B3LYP-D4/C-PCM run on fourth transition state in the aqueous cleavage of the Si-N bond of Si(OH)3-NHCH3 (a cluster model of SiCN) by F⁻, 3 further explicit waters, etchant at 1 mol/L, associative path; at this point: Si-N breaks finished: distance between the central Si and the leaving N = 2.565 Å, imaginary frequency magnitude = 46 cm-1
PBE0-D3(BJ) on r2SCAN+rVV10 geometries run on silicon oxycarbide (amorphous, 9 at% C, 0 at% H, model formula Si42C10O64), reaction Si-O + H2 → Si-H + H-O of one molecule with one Si-O bond, at one 1.68 Å bond picked for a low product, with the attacked Si bonded to 3 O and 1 C, and the leaving O to 2 Si at an angle of 125° to the bond (remark: the glass is a bond-switching model) finished: calculated electronic gap of the cell at k = 0 before the gas molecule enters = 7.16 eV, calculated supercell band gap at Γ with the unreacted molecule nearby = 7.20 eV, calculated electronic gap of the cell at k = 0 in the transition state (TS) = 7.31 eV, calculated HOMO–LUMO gap of the product cell at Γ = 7.42 eV
a collision-limit estimate on CCSD(T)//PBE0-D3(BJ) with Lindemann falloff run on the gas-phase reaction SiI3N(CH3)2 → SiI3NCH3 + CH3 (remark: not checked against measurements; a structure keeps a stray imaginary mode) finished: log10 of the upper limit to the rate constant in s⁻¹ at 300 °C in 100 Pa of N2 = -13.5
LAK run on interstitial H in a heterostructure of monoclinic HfO2(010) between W(110) electrodes, 2.0 Å from the electrode's outer plane at interface 1, 9.4×10¹³ per cm² (remark: one site in one model) finished: electron transfer to the electrode from the defect (QTAIM/Bader), number of electrons = -0.47, Bader charge on H = -0.66 e
DFT-r2SCAN run on a-InGaZnO (In:Ga:Zn = 4:2:3), O atom (bonded to 2 In, 1 Ga and 1 Zn; 2.72 Å from the defect) at an O vacancy holding one H (charge +1; as H on metal; the missing O was bonded to 3 In and 1 Zn; nearest metals In at 2.1 Å, In at 2.3 Å, Zn at 2.3 Å, In at 2.4 Å and Zn at 3.2 Å) (remark: such values missed their lab check; a learned potential made the glass) finished: ¹⁷O quadrupole coupling C_Q (eQV_zz/h) = 2.11 MHz, EFG asymmetry parameter η = 0.41
DFT-HSE06 run on interstitial hydrogen close to the interface between SiO2 and GaN(1-100), 5.7 Å into the GaN from interface 1, bonded to 1 Ga + 1 N at charge +1, bonded to 3 Ga at charge -1 (remark: one site in one model; one charge is only metastable; the H stays a proton, with its electrons on the stack's own atoms; this method missed its lab check) finished: energy of the +1/0 transition level relative to the valence-band edge of GaN = 3.35 eV, trap level (+1/0) below EC of GaN = -0.14 eV, defect level (+1/0) above EV of a-SiO2 = 4.24 eV, trap level (+1/0) below EC of a-SiO2 = 3.23 eV
rev-vdW-DF2 run on CH2F2/(2×2)-O/Ir(111) with a quarter monolayer of fcc-site O, coverage 0.98 per nm², intact (remark: not checked against measurements) finished: adsorption energy E_ads (negative = exothermic) = -0.27 eV
DFT-r2SCAN run on cobalt disilicide (#225), substitutional Rh impurity at the Co site (Rh_Co) finished: Ω_rel (supercell size: 192 sites) = 7.1 Å^3, separation between the defect atom and its nearest Si neighbour = 2.41 Å, Bader charge on the Rh point-defect atom = -1.73 e
rev-vdW-DF2 run on activated complex for boron diffusion into the (0001) face of ruthenium, 1.7 B atoms/nm², between its most stable site on the surface and that up to 2.15 Å deep finished: largest atomic displacement in the host lattice = 0.35 Å, host-lattice strain energy = 1.58 eV
r2SCAN+rVV10 on rescaled r2SCAN geometries run on Al1 Os1 (#221), V_Al–H complex (remark: not checked against measurements; the lone vacancy reconstructs, with one Os atom moved from its own site to a site of Al) finished: log₁₀ cv for 50% H trapping at 100 °C (cv in vacancies per host atom) = -12.4, log₁₀ cv for 50% H trapping at 400 °C (cv in vacancies per host atom) = -6.8, log₁₀ cv for 50% H trapping at 800 °C (cv in vacancies per host atom) = -4.3
r2SCAN+rVV10 on r2SCAN geometries run on bare (111) face of Cu, one impact of a neutral 25 eV Ne atom, incident along the normal, aimed at a point 0.1 Å from the highest Cu atom, on a line that passes 0.10 Å from Cu at the top and 1.36 Å from Cu 2.1 Å below the top, slab at 0 K, at the moment of the greatest force on the projectile (remark: not checked against measurements; the pseudopotentials make the closest collision's repulsion too low; one trajectory, not a mean) finished: P.E. w.r.t. the resting slab and a non-interacting projectile = 19.11 eV
RPBE ΔSCF on r2SCAN+rVV10 geometries run on bare, unpassivated (001) surface of the C54 polymorph of TiSi2, O atom (bonded to H and C, and to Ti of the surface) of intact adsorbed EtCOOH, coverage 0.64 per nm² (remark: its lab check passed, but had no case like this; the thin slab distorts; the surface is metastable, as it has a lower form; a bond of the surface opens) finished: O 1s core-level binding energy (CLBE, Fermi-level reference, aligned to one measured peak) = 533.74 eV
RPBE//rev-vdW-DF2 run on reaction Ti(CH2)* → Ti* + CH2* on Si-terminated TiSi(210) (axes b < c < a) finished: intrinsic activation energy of the surface step, from the adsorbed reactant = 0.53 eV
DFT-r2SCAN run on reduced-density amorphous InGaZnO4 (ρ = 5.53 g cm⁻³), O atom (bonded to 2 Ga and 1 Zn; 3.51 Å from the defect) at interstitial H (charge -1; as H on metal; nearest metals In at 1.9 Å, In at 2.0 Å, Zn at 2.2 Å, Ga at 3.2 Å and Zn at 3.3 Å) (remark: not checked against measurements; a learned potential made the glass; usually not the lowest form at this charge; without the cell's charged background, about 0.2 eV higher per unit of positive charge; with the core hole its sign may differ) finished: O 1s binding energy shift without final-state effects, relative to the O average in the defect-free film = 0.40 eV, O 1s binding energy shift without final-state effects, relative to the same atom in the absence of the defect = -0.03 eV
r2SCAN+rVV10//rev-vdW-DF2 run on Rh(cyclo[CCHCHCHCH])(C2H4)2/Rh(111) (remark: the same calculation in rev-vdW-DF2 missed its lab check; the slab's lower magnetic state isn't used) finished: E_f [reference phases: Rh(s), CH4(g), H2(g)] = 8.42 eV
RPBE run on isolated gold adatom at an A step on Au(111) (remark: the same calculation in r2SCAN+rVV10 missed its lab check on barriers) finished: migration barrier on the upper terrace, by hopping = 0.116 eV, step-edge diffusion barrier (hopping along the step's foot) = 0.414 eV, barrier for adatom descent by rolling over the step edge, from the upper-edge site = 0.207 eV, additional step-edge barrier for hopping down, taken as descent saddle energy minus terrace saddle energy = -0.100 eV, activation energy for step descent via the exchange mechanism, starting at the upper edge = 0.228 eV, ESB for descent by exchange (descent transition state relative to terrace transition state) = -0.079 eV
r2SCAN with HSE06 band edges run on α-Al2O3 (R-3c), Si on Al's site, in the growth that favours it most, with chemical potentials relative to the elements of 0 eV for Si and -1.44 eV for Al (remark: not checked against measurements) finished: formation energy (charge +1, Fermi level at VBM) = -3.43 eV, formation energy (charge -1, Fermi level at VBM) = 11.27 eV, E_form (EF at midgap) = 0.62 eV
r2SCAN with spin–orbit coupling + Boltzmann transport with a constant relaxation time run on Pt11 Zr9 (#87), r2SCAN structure (remark: the same calculation in r2SCAN missed its lab check on Hall coefficients for a constant mean free path; the mean Hall coefficient's sign depends on the scattering that is assumed) finished: low-field Hall coefficient R0 for H ∥ a at T = 295 K = -2.46 ×10⁻¹⁰ m³/C, 295 K low-field ordinary Hall coefficient (B along c, electrons negative, holes positive) = -1.43 ×10⁻¹⁰ m³/C, ordinary Hall coefficient R0 in the weak-field limit at 295 K, averaged over directions (negative for electron-like carriers) = -2.12 ×10⁻¹⁰ m³/C
ωB97M-V//r2SCAN+rVV10 run on AlN(10-10) fully covered by NH2 on the top Al sites and H on the top N sites, one per site, reaction N-AlEt2* + NH3 → N-AlEt(NH2)* + C2H6 (co-reactant's ligand exchange; following N-H* + AlEt3 → N-AlEt2* + C2H6; the grafted Al is bonded to one N and one NH2 of the surface), 0.93 nm² cell (remark: not checked against measurements) finished: energy of adsorption before reaction, with negative values for bound states = -0.42 eV, ΔE_rxn from the separated reactants to the separated products = -0.61 eV, energy of reaction from isolated reactants to isolated products, at the best site identified = -1.23 eV, energy change from separated reactants to products still adsorbed on the surface = -0.93 eV, desorption energy of the gas-phase product = 0.32 eV
HSE06-D3(BJ)//r2SCAN+rVV10 run on amorphous TiO2 with 4.1 OH per nm², reaction Ru(acac)3 → Ru(acac)2* + acac* (Ru(acac)3 = tris(acetylacetonato)ruthenium), 1.46 nm² cell (remark: r2SCAN+rVV10 missed its lab check on barriers; one patch of a glass that a learned potential made) finished: transition-state energy relative to the separated reactants = -0.17 eV
optB88-vdW//rev-vdW-DF2 run on the reaction SiHI* → SiI* + H* on Si-terminated tetragonal MoSi2(112) (remark: the same calculation in rev-vdW-DF2 missed its lab check; the surface itself rearranges) finished: intrinsic activation energy of the surface step, from the adsorbed reactant = 0.61 eV
HSE06 on r2SCAN+rVV10 geometries run on M-phase (P21/c) ZrO2 (100) film with 5 layers of metal ions and vacuum on both sides, bare (remark: this method missed its lab check; the k-mesh can miss a band edge) finished: depth of the bulk valence band maximum below the higher of the two surface vacuum levels = 8.52 eV, ionization energy from the bulk VBM at the surface with the lower vacuum level = 8.22 eV
PBEsol ΔSCF on HSE06 geometries run on Al2O3 film on the In0.5Ga0.5As(110) substrate, O atom (bonded to 3 Al at 1.75 to 1.84 Å; 4.0 Å into the amorphous Al2O3 from the interface) in a stack (remark: atoms' shifts narrowly missed their lab check; one small model of the interface; the alloy is an ordered stand-in) finished: O 1s XPS peak shift towards higher binding energy from the average position inside the amorphous Al2O3 = 0.37 eV, initial-state contribution to the O 1s core-level shift relative to the mean line inside the amorphous Al2O3 = 0.40 eV, final-state contribution to the O 1s core-level shift relative to the mean line inside the amorphous Al2O3 = -0.03 eV
DFT-r2SCAN run on 4H-silicon carbide, antisite C on the Si sublattice paired with a substitutional F impurity at the C site (C_Si–F_C), in its lowest form at each charge (remark: not checked against measurements) finished: ΔV_rel (q = +1, EF = EV) = -2.5 Å^3, relaxation volume (charge state +1, electron reservoir at the CBM) = -2.2 Å^3, linear strain dependence of the formation energy under in-plane biaxial tension on (001), defect charge +1, Fermi level pinned at the valence band edge = -26 meV/%, strain derivative of the defect formation energy for uniaxial stress along [100] (tensile strain positive), charge state +1, EF at the VBM, minimum over defect orientations = -38 meV/%, max ∂E_form/∂ε for [100] uniaxial stress, tension positive, maximum taken over orientations, charge state q = +1, εF = VBM = 44 meV/%